| Compound | Symmetry | Functional | Remark | Highest optical phonon frequency at Γ [cm⁻¹] |
|---|---|---|---|---|
| MgLa₂InN | P4/mmm | PBEsol | without LO-TO splitting | 333 |